Computed values

| compound | system | theory | remark | result |
|---|---|---|---|---|
| amorphous gallium zinc oxide with an atomic Ga:Zn ratio of 1:5 | O vacancy holding one H (charge 0; as H on metal; the missing O was bonded to 2 Ga and 1 Zn; nearest metals Ga at 1.9 Å, Ga at 2.1 Å, Zn at 2.5 Å, Zn at 2.8 Å and Zn at 2.8 Å) | HSE06 on r²SCAN geometries | not checked against measurements; a learned potential made the glass; it may ionize in a larger cell; this form is never the stable one in HSE06 | root-mean-square width of the entire electron spin resonance spectrum arising from indium, gallium and hydrogen hyperfine interactions 0.4 mT; residual In, Ga and H hyperfine-induced ESR width without the dominant nucleus (SD of the full spectrum about its centre) 0.3 mT; PR_spin (fraction of cell, ≈150 atoms) 0.044 |
| amorphous In-Ga-Zn oxide (In:Ga:Zn = 1:3:6) | O vacancy with one H 2.8 Å away (charge 0; as H on metal; the missing O was bonded to 2 In, 1 Ga and 1 Zn; the metals nearest to the vacant site are In at 1.2 Å, Zn at 1.9 Å, Ga at 2.5 Å, In at 3.2 Å and Zn at 3.4 Å) | LAK on r²SCAN geometries | not checked against measurements; a learned potential made the glass; it may ionize in a larger cell; this form is never the stable one in HSE06 | root-mean-square width of the entire electron spin resonance spectrum arising from indium, gallium and hydrogen hyperfine interactions 437.1 mT; residual In, Ga and H hyperfine-induced ESR width without the dominant nucleus (SD of the full spectrum about its centre) 14.9 mT; PR_spin (fraction of cell, ≈150 atoms) 0.052 |
| amorphous InGaZnO_x (In/Ga/Zn molar ratio 3/1/1) | O vacancy with one H 2.4 Å away (charge 0; as H on metal; the missing O was bonded to 3 In and 1 Ga; the metals nearest to the vacant site are Ga at 1.6 Å, In at 2.3 Å, In at 2.5 Å, In at 3.6 Å and Ga at 3.8 Å) | r2SCAN | not checked against measurements; a learned potential made the glass; it may ionize in a larger cell; this form is never the stable one in HSE06 | root-mean-square width of the entire electron spin resonance spectrum arising from indium, gallium and hydrogen hyperfine interactions 142.4 mT; residual In, Ga and H hyperfine-induced ESR width without the dominant nucleus (SD of the full spectrum about its centre) 32.9 mT; PR_spin (fraction of cell, ≈170 atoms) 0.030 |
| amorphous gallium zinc oxide with an atomic Ga:Zn ratio of 5:1 | O vacancy with two H 3.8 and 4.0 Å away (charge +1; as unbonded H and H on metal; the missing O was bonded to 3 Ga; the metals nearest to the vacant site are Ga at 1.7 Å, Ga at 2.1 Å, Ga at 2.5 Å, Ga at 3.0 Å and Ga at 3.4 Å) | r2SCAN | not checked against measurements; a learned potential made the glass; this form is never the stable one in HSE06 | root-mean-square width of the entire electron spin resonance spectrum arising from indium, gallium and hydrogen hyperfine interactions 23.2 mT; residual In, Ga and H hyperfine-induced ESR width without the dominant nucleus (SD of the full spectrum about its centre) 4.7 mT; PR_spin (fraction of cell, ≈170 atoms) 0.018 |
| amorphous Ga2O3 | O vacancy holding one H (charge 0; as H on metal; the missing O was bonded to 3 Ga; nearest metals Ga at 2.0 Å, Ga at 2.1 Å, Ga at 2.1 Å, Ga at 3.0 Å and Ga at 3.2 Å) | HSE06 on r²SCAN geometries | not checked against measurements; a learned potential made the glass; this form is never the stable one in HSE06 | root-mean-square width of the entire electron spin resonance spectrum arising from indium, gallium and hydrogen hyperfine interactions 142.4 mT; residual In, Ga and H hyperfine-induced ESR width without the dominant nucleus (SD of the full spectrum about its centre) 3.8 mT; PR_spin (fraction of cell, ≈180 atoms) 0.021 |
| low-density a-InGaZnO4 (ρ = 5.24 g/cm³) | O vacancy holding one H (charge 0; as H on metal; the missing O was bonded to 2 In and 2 Zn; nearest metals In at 2.0 Å, Zn at 2.2 Å, Zn at 2.2 Å, In at 2.2 Å and Ga at 2.7 Å) | r2SCAN | not checked against measurements; a learned potential made the glass; it may ionize in a larger cell; this form is never the stable one in HSE06 | root-mean-square width of the entire electron spin resonance spectrum arising from indium, gallium and hydrogen hyperfine interactions 64.9 mT; residual In, Ga and H hyperfine-induced ESR width without the dominant nucleus (SD of the full spectrum about its centre) 26.0 mT; PR_spin (fraction of cell, ≈170 atoms) 0.044 |
| amorphous In-Zn oxide (In:Zn = 1:5) | O vacancy with one H 2.7 Å away (charge 0; as H on metal; the missing O was bonded to 1 In and 2 Zn; the metals nearest to the vacant site are In at 1.7 Å, Zn at 2.2 Å, Zn at 2.5 Å, Zn at 2.6 Å and Zn at 3.1 Å) | r2SCAN | not checked against measurements; a learned potential made the glass; this form is never the stable one in HSE06 | root-mean-square width of the entire electron spin resonance spectrum arising from indium, gallium and hydrogen hyperfine interactions 426.4 mT; residual In, Ga and H hyperfine-induced ESR width without the dominant nucleus (SD of the full spectrum about its centre) 2.6 mT; PR_spin (fraction of cell, ≈150 atoms) 0.048 |